First-principles data

Mg on Ge's site in α-quartz GeO2 (P3121) (charge +2, spin 2, about C1 symmetry, nucleus: Ge with 4 O at 1.72 to 1.82 Å, 3.42 Å from the atom with the most spin) was studied in DD-PBE0 on HSE06 geometries (remark: a lower, rearranged state exists; the ground state is unsure; the isotropic part lacks core polarization), where its isotropic component of the germanium-73 hyperfine tensor equals 4.28 MHz and its ⁷³Ge axial hyperfine parameter b (defined by A∥ = a + 2b) equals 0.09 MHz.

Within PBEsol on HSE06 geometries, Mg on Ge's site in diamond-cubic Ge (Fd-3m) (at the measured lattice, charge -1, spin 1/2, about Cs symmetry, nucleus: Ge with 3 Ge at 2.42 Å and 1 Mg at 2.57 Å, with the most spin) (remark: not fully relaxed; probably depends on the cell's size; sensitive to the k-mesh; the isotropic part lacks core polarization) is found to have an isotropic component of the germanium-73 hyperfine tensor of -12.1 MHz and a ⁷³Ge axial hyperfine parameter b (defined by A∥ = a + 2b) of -7.17 MHz.